the reaction acac* + HCOOH* → Hacac* + HCOO* on Mo(321), Hacac: acetylacetone (enol), acac: acetylacetonate
functional: harmonic transition-state theory on r2SCAN+rVV10//rev-vdW-DF2
remark: the same calculation in rev-vdW-DF2 missed its lab check on barriers; the barrier may be too low, as DFT didn't follow the whole path
log10 of the forward rate constant in s⁻¹ at 200 °C, per site at unit coverages: 2.0
log10 of the forward rate constant in s⁻¹ at 300 °C, per site at unit coverages: 3.6
log10 of the forward rate constant in s⁻¹ at 400 °C, per site at unit coverages: 4.8
log10 of the reverse rate constant in s⁻¹ at 300 °C, per site at unit coverages: 2.2

reaction RuCp(CO)* → Ru(CO)* + (Cp)* on Ru(10-11)
functional: harmonic transition-state theory on r2SCAN+rVV10//rev-vdW-DF2
remark: the same calculation in rev-vdW-DF2 missed its lab check on barriers; DFT didn't follow the whole path
log10 of the forward rate constant in s⁻¹ at 200 °C: 0.8
log10 of the forward rate constant in s⁻¹ at 300 °C: 2.9
log10 of the forward rate constant in s⁻¹ at 400 °C: 4.4
log10 of the reverse rate constant in s⁻¹ at 300 °C, per site at unit coverages: 0.6